DFT results

[r2SCAN] Si5C2Ge3 (I-4m2), (100) surface, 3.6 Å film (remark: doubtful: it includes the strain energy of another functional's geometry): surface energy γ = 0.9 J/m2
[SevenNet-0 (machine-learned potential)] ScAlO3 (R3c), (11-20) surface, 7.6 Å film: surface energy γ = 1.4 J/m2
[PBE] (101̄0)-oriented HfMoP surface (P6̄2m, no. 189), film thickness 6.0 Å: surface energy γ = 2.2 J/m2
[PET-OMat-S (machine-learned potential)] titanium (Ti) (Fm3̄m, no. 225), (110) facet, film thickness 22.9 Å: surface energy γ = 1.8 J/m2; vs measured: Ti (phase not stated): mean surface energy 1.69 J/m² (solid-vapor, at the melting point)
[PBEsol] (112̄0)-oriented N₂RuZr surface (R3̄m, no. 166), film thickness 6.6 Å: surface energy γ = 2.9 J/m2
[rev-vdW-DF2] (111)-oriented Cu3Au-type Ir₃V surface, film thickness 8.8 Å (remark: doubtful: it includes the strain energy of another functional's geometry): surface energy γ = 2.9 J/m2
[PBE] (100)-oriented CaGe₂Ni₂ surface (I4/mmm, no. 139), film thickness 8.1 Å (remark: doubtful: it includes the strain energy of another functional's geometry): surface energy γ = 1.3 J/m2
[r2SCAN] YSn3 (Pm-3m), (111) surface, 8.0 Å film (remark: doubtful: it includes the strain energy of another functional's geometry): surface energy γ = 0.3 J/m2
[LDA] nickel monoaluminide (NiAl) (R3̄m, no. 166), (112̄0) facet, film thickness 5.5 Å (remark: doubtful: it includes the strain energy of another functional's geometry): surface energy γ = 2.0 J/m2
[r²SCAN+rVV10] (112̄0)-oriented AlN₂Sc surface (P3m1, no. 156), film thickness 10.0 Å (remark: doubtful: it includes the strain energy of another functional's geometry): surface energy γ = 1.7 J/m2
[MACE-MPA-0 (machine-learned potential)] (010)-oriented As₂PTa₃ surface (Imm2, no. 44), film thickness 10.2 Å: surface energy γ = 2.3 J/m2
[PET-OMAD-S (machine-learned potential)] (001)-oriented IrNbSi surface (Pnma, no. 62), film thickness 3.6 Å: surface energy γ = 2.6 J/m2
[EAM (force field)] NiAl3 (C2/m), (010) surface, 4.2 Å film: surface energy γ = 1.3 J/m2
[PET-MAD-S 1.6 (machine-learned potential)] (112̄0)-oriented AlAsBBi surface (R3m, no. 160), film thickness 7.9 Å: surface energy γ = 0.8 J/m2
[PET-MAD-S 1.6+D3(BJ) (machine-learned potential)] strontium disilicide (SrSi₂) (P4₃32, no. 212), (001) facet, film thickness 6.6 Å: surface energy γ = 1.0 J/m2
[PBE] (111)-oriented bcc molybdenum surface, film thickness 4.6 Å: surface energy γ = 3.0 J/m2; vs measured: Mo (bcc, Im-3m): mean surface energy 2.2 J/m²
[PBEsol] Cu2O (Pn-3m), (111) surface, 12.1 Å film (remark: doubtful: it includes the strain energy of another functional's geometry): surface energy γ = 1.1 J/m2
[PBE] (0001)-oriented O₆TeTl₆ surface (R3̄, no. 148), film thickness 11.2 Å: surface energy γ = 0.1 J/m2
[PBEsol] (010)-oriented GeSi₃W₂ surface (Amm2, no. 38), film thickness 6.9 Å: surface energy γ = 2.4 J/m2
[PBEsol] cubic CsO4Cl (F-43m), (001) surface, 12.1 Å film: surface energy γ = 0.1 J/m2
[WC] (010)-oriented orthorhombic indium monosulfide surface, film thickness 21.4 Å (remark: doubtful: it includes the strain energy of another functional's geometry): surface energy γ = 0.8 J/m2
[PBE] Ge2N2O (Cc), (010) surface, 5.4 Å film (remark: doubtful: it includes the strain energy of another functional's geometry): surface energy γ = 1.1 J/m2
[SevenNet-0+D3(BJ) (machine-learned potential)] magnesium tin nitride (MgSnN₂) (P3m1, no. 156), (112̄0) facet, film thickness 8.6 Å: surface energy γ = 1.5 J/m2
[rigid-ion Morse (force field)] (100)-oriented theta-aluminum oxide surface (C2/m, no. 12), film thickness 5.8 Å: surface energy γ = 1.7 J/m2; vs measured: Al2O3 (phase not stated): mean surface energy 0.905 J/m² (face)